Simulation summary

formula  space group  theory  Pd–Se nearest-neighbor distance [Å]  Sn–Se nearest-neighbor distance [Å]
PdSnSe3  C2/m  r2SCAN+rVV10  2.47  2.53